Calculated properties

Within PBEsol, TiNbPd4 [C2/m, monoclinic] is found to have a θD from the mean sound velocity of 345.6 K. Pb2SiC [R3m, rhombohedral] was studied in OFR2, where its formation energy from the elements equals 0.59 eV atom⁻¹. BeZnTe2 [Pna2_1, orthorhombic] was studied in MACE-MPA-0 (machine-learned potential), where its formation energy from the elements equals -0.44 eV atom⁻¹. beta-In2Se3 [R-3m] was studied in rev-vdW-DF2, where its average DOS within approximately ±0.2 eV of the Fermi level equals 0.142 states/eV per atom. Ni2GeO4 [Fd-3m, cubic] (external pressure of 7.5 GPa) was studied in HSE06 (remark: doubtful: two programs disagree under PBEsol), where its refractive index at 193 nm equals 2.114. Sc2SSe2 [Immm, orthorhombic] was studied in TASK, where its calculated smallest direct gap equals 1.820 eV. Co5Pt6 [Immm, orthorhombic] was studied in r2SCAN, where its bulk modulus B equals 199 GPa. Within EAM (force field), Ta3W2Co [Cmmm] is found to have a softest optical mode frequency at q = 0 (negative if unstable) of 63.90 cm⁻¹. HfZrSe10 [Amm2, orthorhombic] (biaxially strained by -3.6% in the (001) plane, cell otherwise fixed) was studied in r²SCAN+rVV10, where its strain energy equals 30.00 meV atom⁻¹ and its average in-plane stress (tensile positive) equals -5.509 GPa. Ag2InSbSe4 [Ama2, orthorhombic] was studied in PBEsol, where its hole conductivity effective mass (directional harmonic mean) equals 0.464 m₀ and its energy relative to the I-4 ordering equals -1.039 meV atom⁻¹. Within HSEsol, In2MnZnF6 [Fm-3m, cubic] (uniaxially strained by -3% along [110]) is found to have a magnetic moment of 0.50 Bohr magnetons per atom. Si2H2Cl4 [P2_1/c, monoclinic] (external pressure of 2 GPa) was studied in SevenNet-0+D3(BJ) (machine-learned potential), where its softest optical mode frequency at q = 0 (negative if unstable) equals 32.79 cm⁻¹. Li4Sr4As3P [Pm, monoclinic] was studied in BEEF-vdW, where its calculated smallest direct gap equals 1.269 eV. Within MACE-MPA-0 (machine-learned potential), AlZrSc5Sn [Amm2, orthorhombic] is found to have a GH of 45.32 GPa, a Hill-averaged Young's modulus of 111.2 GPa, a VRH Poisson's ratio of 0.227, an aggregate compressional wave velocity VP of 5.434 km s⁻¹, a speed of sound (shear waves, polycrystal) of 3.230 km s⁻¹ and a θD from the mean sound velocity of 379.7 K. Within LDA (VWN), hcp Cu is found to have an average DOS within approximately ±0.2 eV of the Fermi level of 0.324 states/eV per atom and a mean magnitude of the group velocity on the Fermi surface of 9.965 10⁵ m/s. Within WC, LaCuGe [P-6m2] (-0.75% biaxial strain in the (0001) plane) is found to have an average DOS within approximately ±0.2 eV of the Fermi level of 0.731 states/eV per atom, a mean magnitude of the group velocity on the Fermi surface of 2.513 10⁵ m/s, a strain energy of 1.585 meV atom⁻¹ and an average in-plane stress (tensile positive) of -1.484 GPa.